Simulation summary

Crystal & Symmetry & Method & Remark & Result \\
\hline
Ba2EuPuO6 & P21/c & r²SCAN & - & mean atomic volume 16.6 Å^3/atom \\
La$_{2}$B$_{5}$ & P2$_{1}$/c, monoclinic & r²SCAN & - & formation energy from the elements -0.54 eV/atom \\
CsLiPaS$_{3}$ & Cmcm, orthorhombic & r2SCAN+rVV10 shifted to the HSE06 gap & - & long-wavelength index of refraction 2.10; ε$_{∞}$ 4.40; refractive index at 589 nm 2.19; birefringence Δn at long wavelengths 0.153; birefringence at 589 nm 0.189; lowest photon energy with direct absorption coefficient α$_{dir}$ ≥ 1 μm⁻¹ 2.33 eV \\
CoPt$_{3}$Se$_{8}$ & R$\bar{3}$m, rhombohedral & r2SCAN+rVV10 & - & modulus of rigidity 16.2 GPa; elastic modulus (E) 44.2 GPa; Poisson's ratio 0.36; calculated density 8.29 g cm⁻³; bulk modulus 46.7 GPa; universal anisotropic index 13 \\
Zr$_{2}$V$_{3}$Mn & R$\bar{3}$m, rhombohedral & r²SCAN & - & intraband plasma frequency 3.09 eV; √⟨v_F²⟩ 2.77 ×10⁵ m/s; ρ·λ 15.8 ×10⁻¹⁶ Ω m²; lowest Drude plasma frequency 2.89 eV; Drude plasma energy (maximum over directions) 3.19 eV; electrical resistivity times electron mean free path (ρ·λ) for transport along the best axis 15.0 ×10⁻¹⁶ Ω m² \\
Rb2Sr2UO6 & C2/m & r²SCAN & - & formation energy from the elements -2.88 eV/atom \\
Rb$_{2}$NaAlP$_{2}$ & Ibam, orthorhombic & r2SCAN+rVV10 & - & electron effective mass m* 0.24 m_e \\
La$_{6}$N$_{4}$Te & Cmcm, orthorhombic & r²SCAN & - & average Bader volume of La 23.1 Å3; average Bader volume of N 17.1 Å3; average Bader volume of Te 38.6 Å3 \\
cubic UNi$_{2}$Sn & - & r²SCAN & - & size of the spin moment per uranium atom with spin-orbit interaction included 1.71 Bohr magnetons \\
La$_{4}$Ga$_{2}$P & C2/m, monoclinic & r²SCAN & - & net magnetization 0.21 Bohr magnetons per atom \\
TbDyAg$_{2}$Te$_{4}$ & Cmm2, orthorhombic & r2SCAN+rVV10 & 4f levels left out & hull distance 0.0 meV per atom; calculated density 7.46 g cm⁻³; formation energy with SOC -1.067 eV/atom \\
Tl$_{3}$Tb$_{2}$YTe$_{6}$ & C2/m, monoclinic & r2SCAN+rVV10 & 4f levels left out & hull distance 0.0 meV per atom; calculated density 7.24 g cm⁻³; formation energy with SOC -1.206 eV/atom \\
Rh3Si & Pnma & r²SCAN & - & mean atomic volume 13.3 Å^3/atom \\
MgAu3 & Cmcm & r²SCAN & - & number of 5d electrons per gold atom in filled states 9.8; occupied Au 5d band centre relative to E$_{F}$ -4.77 eV \\
NbIrSi & Pnma, orthorhombic & r²SCAN & - & unscreened Drude plasma frequency ħω_p 1.87 eV; lowest bare plasma energy over all polarisations 1.65 eV; lowest bulk plasmon energy 23.00 eV; solar-weighted absorptance of an optically thick sample 45 %; daylight transmittance of a 10 nm film 17 %; width of the hyperbolic frequency range 0.00 eV \\
K$_{2}$PaNbO$_{6}$ & P4mm, tetragonal & r²SCAN & - & number of 3p electrons per potassium atom in filled states 6.0; centroid of the occupied K 3p PDOS (E$_{VBM}$ = 0) -11.69 eV; number of 6d electrons per protactinium atom in filled states 1.7; centroid of the occupied Pa 6d PDOS (E$_{VBM}$ = 0) -2.91 eV; number of 5f electrons per protactinium atom in filled states 1.5; centroid of the occupied Pa 5f PDOS (E$_{VBM}$ = 0) -1.76 eV \\